First-principles data

Q: What does r²SCAN give for the (010) surface of SmBS3 in Pna21 (ending in S over S)?
A: The surface energy σ is 0.6 J m-2.